Calculated properties

Crystal & Theory & E − E$_{start}$ [eV] \\
\hline
Si: silicon with 1 B, 1 N and 2 H added, and 1 Si removed, structure a5ab10 & PBEsol & -3.28 \\
SiC: 4H-SiC with 2 N added and 3 C removed, in charge state +2, structure 80286e & PBEsol & 0.06 \\
HfO2: the (−111) surface of monoclinic HfO2 with 1 N, 1 O and 2 H added, structure ddb501 & DFT-r2SCAN & -0.15 \\
C: diamond with 4 H added, in charge state −1, structure 2710a4 & DFT-r2SCAN & -6.88 \\
GaN: GaN with 3 F added and 1 Ga removed, in charge state +1, structure 51cde3 & PBEsol & -0.20 \\
Cu: the Cu(111) surface with 3 O added, structure f349f3 & PBEsol & 0.62 \\
MoS2: monolayer MoS2 with 1 H added and 3 Mo removed, structure 856c11 & DFT-r2SCAN & -2.35 \\